Calculated properties

LAK on r²SCAN geometries gives an In atom (neighbours O at 2.16, 2.21, 2.30, 2.30 and 2.46 Å; nearest metal Zn at 3.11 Å; 2.21 Å from the defect) with the most spin in its sphere at an O vacancy (charge +1; the missing O was bonded to 1 In and 2 Zn; nearest metals Zn at 2.1 Å, Zn at 2.2 Å, In at 2.2 Å, Zn at 3.5 Å and In at 5.0 Å) in low-density a-InGaZnO₄ model with ρ = 5.24 g·cm⁻³ (remark: a learned potential made the glass; this form is never the stable one in HSE06) an integrated s spin density within the atom's PAW sphere of 0.131 electrons, an on-site p spin magnetisation within the PAW radius of 0.059 electrons and a d-projected spin population within the atomic PAW sphere of 0.001 electrons.
r²SCAN predicts that an Rh atom dissolved interstitially in amorphous W₂C (inserted into the largest voids, then relaxed, average over sites) (remark: a learned potential made the glass) has a Rh Bader charge in the transition state for the lowest-barrier migration hop of -0.40 e, a Bader atomic volume of Rh at the saddle point of the lowest-barrier jump of 15.4 Å3, a magnetic moment of Rh at the saddle point of the jump with the lowest migration barrier of 0.0 μB and a shortest interatomic distance to Rh at the saddle point of the minimum-barrier jump of 2.09 Å.
transition-state theory on rev-vdW-DF2//r²SCAN+rVV10 predicts that the reaction F* + SiF3* → SiF4 (ligand's removal by a reducing agent's fragment; following SiF4 → SiF3* + F*; the grafted Si is bonded to three Ru of the surface) on pristine Ru(0001) surface (in-plane supercell area 1.01 nm²) (remark: not checked against measurements; the products lie above the transition state) has a lg(k/s⁻¹) at 100 °C of 8.1, a lg(k/s⁻¹) at 200 °C of 8.9, a lg(k/s⁻¹) at 300 °C of 9.4 and a lg(k/s⁻¹) at 400 °C of 9.8.
ωB97M-V/SMD//B3LYP-D4 predicts that neutral Si–N hydrolysis of Si(NH₂)₂F-NHSiH₃ (Si3N4 cluster model) in water (+4 explicit H2O, pure H2O, associative, not the lowest path found) (remark: this method missed its lab check; ωB97M-V's Si-N barriers are far below those from measured etch rates) has a largest free energy barrier at 25 °C measured from the reactants or any preceding minimum of 59.3 kJ mol⁻¹.
transition-state theory on ωB97M(2)//PBE0-D3(BJ) gives the gas-phase reaction Ta(NtBu)(NMe2)3 + NH3 → Ta(NtBu)(NH2)(NMe2)2 + HNMe2 (remark: not checked against measurements; the barrier from the reactants' complex may be much higher) a common logarithm of the pseudo-unimolecular rate constant in s⁻¹ at 200 °C with the co-reactant at 100 Pa of -1.2, a common logarithm of the pseudo-unimolecular rate constant in s⁻¹ at 300 °C with the co-reactant at 100 Pa of -0.6 and a common logarithm of the pseudo-unimolecular rate constant in s⁻¹ at 400 °C with the co-reactant at 100 Pa of -0.1.
ωB97M-V//ωB97X-D3(BJ) predicts that gaseous SiHCl2 (name: dichlorosilyl radical) has an adiabatic ionization energy of 7.68 eV and an adiabatic EA of 2.43 eV.
binary-encounter-Bethe (BEB) theory on Hartree-Fock orbitals with an ωB97M-V threshold predicts that gaseous Pt(OAc)2 (name: bis(acetato)platinum) (remark: not checked against measurements; Hartree-Fock's electronic state may differ from DFT's) has a total ionisation cross section σ_ion for 10 eV electrons of 0.117 Å², a total ionisation cross section σ_ion for 12 eV electrons of 0.442 Å², a total ionisation cross section σ_ion for 15 eV electrons of 1.55 Å², a total ionisation cross section σ_ion for 20 eV electrons of 4.86 Å², a total ionisation cross section σ_ion for 30 eV electrons of 10.8 Å² and a total ionisation cross section σ_ion for 50 eV electrons of 16.6 Å².
r²SCAN gives an In atom (with a share of the trapped electrons; neighbours O at 2.28, 2.31, 2.48 and 2.55 Å; nearest metal Zn at 3.18 Å; 3.47 Å from the defect) at interstitial H (charge -1; as a hydroxyl; nearest metals Zn at 2.2 Å, Ga at 2.5 Å, Ga at 2.7 Å, In at 2.8 Å and Ga at 3.0 Å) in amorphous In-Ga-Zn oxide (In:Ga:Zn = 1:3:2) (remark: not checked against measurements; a learned potential made the glass; it may ionize in a larger cell; metals trap two of the electrons, and in HSE06 such forms are almost never as stable as charge +1; includes a lasting rearrangement of the glass; without the cell's charged background, about 0.2 eV higher per unit of positive charge; with the core hole its sign may differ) an initial-state chemical shift of the In 1s binding energy from its mean in the defect-free film of -0.18 eV and an initial-state In 1s core-level binding energy shift relative to the same atom in the defect-free structure of -0.37 eV.